DFT results

crystal & case & theory & remark & offset of the highest occupied level from that of the polar Pca2_1 phase, aligned at the anions [eV] & ΔE$_C$ relative to the polar Pca21 phase (aligned at the anions) [eV] \\
\hline
yttrium and tantalum co-doped o-HfO$_2$ (Pbcn), dopant contents 12.5% Y and 12.5% Ta of cation sites & cell and ions relaxed to zero stress, single Hf$_{24}$Y$_4$Ta$_4$O$_{64}$ SQS cell & HSE06 on r2SCAN+rVV10 geometries & not checked against measurements & -0.34 & 0.28 \\
non-polar orthorhombic (Pbcn) HfO2 with Gd on 6.25% of the cation sites, Sc on 6.25% of the cation sites and compensating vacancies on 3.12% of the O sites & stress-free, one quasi-random Hf28Gd2Sc2O62 cell & HSE06 on r2SCAN+rVV10 geometries & not checked against measurements; 4f levels left out & -0.36 & -0.32 \\
monoclinic (P21/c) Hf$_{0.5}$Zr$_{0.5}$O$_2$ where Gd and Ge occupy 6.25% and 3.12% of the cation sites and compensating vacancies occupy 1.56% of the O sites & cell and ions relaxed to zero stress, single Zr$_{15}$Hf$_{14}$Gd$_2$GeO$_{63}$ SQS cell & HSE06 on r2SCAN+rVV10 geometries & not checked against measurements; 4f levels left out & 0.00 & 0.10 \\
monoclinic P21/c Hf$_{0.5}$Zr$_{0.5}$O$_2$ with 6.25% cation-site Cr doping and 1.56% of O sites vacant for charge compensation & cell and ions relaxed to zero stress, single Hf$_{15}$Zr$_{15}$Cr$_2$O$_{63}$ SQS cell & HSE06 on r2SCAN+rVV10 geometries & not checked against measurements & 0.15 & -0.26 \\
Hf$_{0.5}$Zr$_{0.5}$O$_2$ in the antipolar Pbca structure, dual-substituted on the cation sublattice with 3.12% Lu and 3.12% Ta & cell and ions relaxed to zero stress, single Hf$_{15}$Zr$_{15}$LuTaO$_{64}$ SQS cell & HSE06 on r2SCAN+rVV10 geometries & not checked against measurements & -0.13 & -0.10 \\
monoclinic (P21/c) HfO2 with Nb on 12.5% of the cation sites and N on 6.25% of the anion sites & stress-free, one quasi-random Hf28Nb4O60N4 cell & HSE06 on r2SCAN+rVV10 geometries & not checked against measurements & -0.18 & 0.03 \\
tetragonal (P42/nmc) ZrO2 with Al on 12.5% of the cation sites, Si on 6.25% of the cation sites and compensating vacancies on 3.12% of the O sites & stress-free, one quasi-random Zr26Al4Si2O62 cell & HSE06 on r2SCAN+rVV10 geometries & not checked against measurements; the polar phase is strongly distorted & -0.04 & 0.40 \\
antipolar orthorhombic (Pbca) Hf0.5Zr0.5O2 with Gd on 6.25% of the cation sites, Si on 3.12% of the cation sites and compensating vacancies on 1.56% of the O sites & stress-free, one quasi-random Zr15Hf14Gd2SiO63 cell & HSE06 on r2SCAN+rVV10 geometries & not checked against measurements; 4f levels left out & -0.12 & 0.11 \\
antipolar orthorhombic (Pbca) Hf0.5Zr0.5O2 with La on 6.25% of the cation sites, Ge on 3.12% of the cation sites and compensating vacancies on 1.56% of the O sites & stress-free, one quasi-random Zr15Hf14La2GeO63 cell & HSE06 on r2SCAN+rVV10 geometries & not checked against measurements & -0.05 & 0.31 \\
monoclinic (P21/c) Hf$_{0.5}$Zr$_{0.5}$O$_2$ where La and Ge occupy 12.5% and 6.25% of the cation sites and compensating vacancies occupy 3.12% of the O sites & cell and ions relaxed to zero stress, single Hf$_{13}$Zr$_{13}$La$_4$Ge$_2$O$_{62}$ SQS cell & HSE06 on r2SCAN+rVV10 geometries & not checked against measurements & 0.23 & -0.12 \\
monoclinic P21/c Hf$_{0.5}$Zr$_{0.5}$O$_2$ with 18.8% cation-site Er doping and 4.69% of O sites vacant for charge compensation & cell and ions relaxed to zero stress, single Hf$_{13}$Zr$_{13}$Er$_6$O$_{61}$ SQS cell & HSE06 on r2SCAN+rVV10 geometries & not checked against measurements; the polar phase is strongly distorted; a more distorted form of the stress-free polar phase is lower; 4f levels left out & -0.06 & -0.24 \\
HfO$_2$ in the antipolar Pbca phase with Sc substituting on 6.25% of cation sites and O-site vacancies on 1.56% (compensating) plus 3.12% (uncompensated) of O sites & cell and ions relaxed to zero stress, single Hf$_{30}$Sc$_2$O$_{61}$ SQS cell & HSE06 on r2SCAN+rVV10 geometries & not checked against measurements & -0.01 & -0.11 \\
monoclinic (P21/c) HfO2 with Sn on 12.5% of the cation sites & stress-free, one quasi-random Hf28Sn4O64 cell & HSE06 on r2SCAN+rVV10 geometries & not checked against measurements & 0.07 & -0.20 \\
antipolar Pbca phase of HfO$_2$ with Yb substituted on 6.25% of the cation sites and 1.56% of the O sites vacant for charge compensation & cell and ions relaxed to zero stress, single Hf$_{30}$Yb$_2$O$_{63}$ SQS cell & HSE06 on r2SCAN+rVV10 geometries & not checked against measurements; 4f levels left out & -0.10 & 0.00 \\
Ce-doped t-HfO$_2$ (P42/nmc, 18.8% Ce on cation sites) & cell and ions relaxed to zero stress, single Hf$_{26}$Ce$_6$O$_{64}$ SQS cell & HSE06 on r2SCAN+rVV10 geometries & not checked against measurements; the tetragonal cell is distorted, and is tetragonal only on average & -0.06 & -0.10 \\
tetragonal (P42/nmc) ZrO2 with Sc on 3.12% of the cation sites and Ta on 3.12% of the cation sites & stress-free, one quasi-random Zr30ScTaO64 cell & HSE06 on r2SCAN+rVV10 geometries & not checked against measurements & -0.19 & 0.12 \\